Calculated properties

Q: What does RPBE against the same structure relaxed again give for MnPd2 (Immm) (compare: structure)?
A: The RPBE energy above the lower-energy polymorph in the attempt's report is 38 meV atom⁻¹.